Simulation summary

- CuPt-ordered AlGaAs2, at p = 0.5 GPa: PBE (remark: doubtful) mean electronic dielectric constant ε_∞ 12.14
- TiZr2HfO8 (space group Pm): PBE cell volume per atom 20.2 Å3/atom
- Ga2Al2SbAs3 (space group Cm): PBE m_e* 0.05 m_0
- BaCO3 (space group Pnma): SevenNet-l3i5 (machine-learned potential) formation energy from the elements -2.30 eV atom⁻¹; vs measured: formation enthalpy = -1218.8 kJ/mol (298 K)
- NiTe, atomically thin sheet: PBE near-Fermi-level density of states (DOS, window half-width ≈ 0.2 eV) 1.121 states/eV per atom
- ferroelectric TaLiO3, ε_[0001] = -0.8%, uniaxial: PBEsol strain energy per atom 0.463 meV atom⁻¹, uniaxial normal stress (compression negative) -1.782 GPa
- HfTaTi2O8 (space group Pmmm), +1% biaxial strain in the (001) plane, other dimensions held: r²SCAN nearest-neighbor distance averaged over all atoms 2.012 Å, minimum distance from Ti to its nearest neighbors 2.003 Å, longest Ti–X distance (X = first-shell neighbor) 2.069 Å
- Mo3NbSe8 (space group Pmm2), under biaxial strain of -2.25% in the (001) plane: r2SCAN+D3(BJ) cell parameter a 3.269 Å, unit-cell edge length b 12.57 Å, c 5.839 Å, calculated density 7.008 g/cm3, nearest-neighbor distance averaged over all atoms 2.525 Å, minimum distance from Mo to its nearest neighbors 2.518 Å
- Bi2AlGa (space group P3m1), under biaxial strain of +3% in the (0001) plane: PBEsol near-Fermi-level density of states (DOS, window half-width ≈ 0.2 eV) 0.068 states/eV per atom, strain energy per atom 15.29 meV atom⁻¹, mean in-plane stress σ_∥ (positive = tensile) 2.506 GPa
- Ag3Ru3Mo2 (space group Amm2): MACE-MPA-0 (machine-learned potential) (remark: without LO-TO splitting) maximum zone-center phonon frequency (no LO-TO splitting) 192 cm^-1
- Cu2Ga2S3Se (space group C2): PBEsol (remark: without LO-TO splitting) maximum zone-center phonon frequency (no LO-TO splitting) 354 cm^-1
- clausthalite (PbSe), initial structure: rock salt: LDA formation energy from the elements -0.59 eV atom⁻¹; vs measured: formation enthalpy = -102.93 kJ/mol